Calculated properties

We ran MACE-MPA-0 (machine-learned potential) on HfZr₂Cu intermetallic (P4/mmm) and found that its bulk elastic modulus is 108 GPa. When Cd₄AlGa₃As₄S₄ (R3m) is calculated with SevenNet-0 (machine-learned potential), the bulk elastic modulus is 52 GPa. We ran DFT-PBEsol on MgLaPdSi₂ (magnesium lanthanum palladium silicide) (I-4m2) and found that its bulk elastic modulus is 102 GPa. When AlGaGe₂O₇ (Cc) is calculated with SevenNet-l3i5 (machine-learned potential), the bulk elastic modulus is 100 GPa. We ran EAM (force field) on Pd2Ni3 (R-3m) and found that its bulk elastic modulus is 151 GPa. When body-centered cubic W is calculated with EAM (force field), the bulk elastic modulus is 308 GPa. Experiment gives it a bulk modulus of 300 GPa (bcc, single crystal, 298 K, derived from measured single-crystal elastic constants). When MgHgCu₈P₄ (magnesium mercury copper phosphide) (C2/m) is calculated with PET-OMAD-S (machine-learned potential), the bulk elastic modulus is 76 GPa. When In3BP4 (Pmm2) is calculated with DFT-r2SCAN, the bulk elastic modulus is 78 GPa. We ran PET-OMAD-S (machine-learned potential) on Sr₂Mg₂GaSn intermetallic (P2₁/m) and found that its bulk elastic modulus is 33 GPa. We ran PET-OMat-S (machine-learned potential) on CeY₂Cd₉ intermetallic (Immm) and found that its bulk elastic modulus is 52 GPa. When Ni3Fe3Cu2 (Cmmm) is calculated with PET-OMat-S (machine-learned potential), the bulk elastic modulus is 161 GPa. We ran DFT-r2SCAN on Cs₂K₂CdP₂ (cesium potassium cadmium phosphide) (R-3m) and found that its bulk elastic modulus is 16 GPa. We ran MACE-MPA-0 (machine-learned potential) on MnAgIn₂S₄ (manganese silver indium sulfide) (I-42m) and found that its bulk elastic modulus is 47 GPa. We ran DFT-PBEsol on Sn₃Ge₃Se₄Te₂ (Cm) and found that its bulk elastic modulus is 41 GPa. When Nb₈Ge (niobium germanide) (Fmmm) is calculated with DFT-PBEsol, the bulk elastic modulus is 182 GPa. When Fe5CoPtNi5 (Cm) is calculated with EAM (force field), the bulk elastic modulus is 156 GPa. When Y₃PbGeSi₂ (P-1) is calculated with PET-OMAD-S (machine-learned potential), the bulk elastic modulus is 74 GPa. We ran PET-OMat-S (machine-learned potential) on La₅NS₄ (I4/mmm) and found that its bulk elastic modulus is 78 GPa. We ran PET-MAD-S 1.6 (machine-learned potential) on CaScSe2 (R-3m) and found that its bulk elastic modulus is 67 GPa. When Mo₅Pt₄ intermetallic (I4/mmm) is calculated with MEAM (force field), the bulk elastic modulus is 278 GPa. When LaBrI₂ (Cmcm) is calculated with rVV10, the bulk elastic modulus is 22 GPa. We ran PET-OMat-S (machine-learned potential) on Sr₂VInAl₂S₈ (P-42m) and found that its bulk elastic modulus is 31 GPa. We ran MACE-MPA-0 (machine-learned potential) on FeRhCu₂ intermetallic (I-4m2) and found that its bulk elastic modulus is 171 GPa. We ran DFT-PBEsol on Cd₂Zn₂S₃Se (Cm) and found that its bulk elastic modulus is 66 GPa. We ran PET-OMat-S+D3(BJ) (machine-learned potential) on Rb₂Pt₄SeS₅ (Cm) and found that its bulk elastic modulus is 32 GPa. When BaSrIn2I6 (R3) is calculated with DFT-PBEsol, the bulk elastic modulus is 14 GPa. When HfV₃ intermetallic (Fm-3m) is calculated with DFT-PBEsol, the bulk elastic modulus is 161 GPa. We ran DFT-HSE06 on Cs₂MgSn intermetallic (Cmcm) and found that its bulk elastic modulus is 12 GPa. We ran MACE-MPA-0 (machine-learned potential) on Hf₂CrN₃ (hafnium chromium nitride) (Immm) and found that its bulk elastic modulus is 217 GPa. We ran rigid-ion Morse (force field) on BaCaO2 (P4/mmm) and found that its bulk elastic modulus is 71 GPa. We ran MACE-MPA-0 (machine-learned potential) on In6AlP2As5 (R3m) and found that its bulk elastic modulus is 59 GPa. We ran DFT-PBEsol on BaPtGa2 (R-3m) and found that its bulk elastic modulus is 67 GPa.